Calculated properties

Formula	Symmetry	Functional	Theoretical energy gap [eV]
cadmium nitride (Cd3N2)	P-3m1, #164	EV93	0.00